With PBE, we obtain for GaAlO3 (space group R32) a cell length a of 4.941 Å, a cell length c of 13.37 Å, a ρ of 5.101 g cm⁻³, an average nearest-neighbor distance ⟨dNN⟩ of 1.914 Å and a mean interatomic distance between gallium and its 6 nearest neighbouring atoms of 2.023 Å.